Crystal; Case; Functional; Remark; Site-averaged ²H NMR quadrupolar coupling magnitude C_Q (32 sites) [MHz]; Minimum magnitude of the ²H quadrupolar coupling constant C_Q over 32 sites [MHz]; Highest absolute value of C_Q(²H) across 32 sites [MHz]; 1σ dispersion in the magnitude of C_Q (e²qQ/h) for ²H over 32 sites [MHz]; Unsigned quadrupolar coupling C_Q of the ²H nucleus, average of the 4 sites where its oxygen atom has bonds to 2 In and 1 Zn [MHz]; Unsigned quadrupolar coupling C_Q of the ²H nucleus, average of the 6 sites where its oxygen atom has bonds to 1 In and 1 Ga [MHz]
amorphous InGaZnO4 of low density (4.75 g/cm³); "hydroxyl's H at interstitial H (charge -1; with two electrons trapped on metals)"; DFT (r2SCAN); "such values missed their lab check, which had only other elements; a learned potential made the glass; some sites may ionize in a larger cell; some sites include a lasting rearrangement of the glass; most sites are probably less stable than at charge +1"; 0.255; 0.161; 0.319; 0.048; 0.291; 0.221